r2SCAN+rVV10 run on monoclinic (P21/c) Hf0.5Zr0.5O2 with La on 9.38% of the cation sites and V on 9.38% of the cation sites, stress-free, one quasi-random Hf13Zr13La3V3O64 cell (remark: not checked against measurements) finished: minimum pseudocubic lattice parameter = 5.140 Å, intermediate pseudocubic lattice parameter = 5.193 Å, longest pseudocubic lattice parameter = 5.379 Å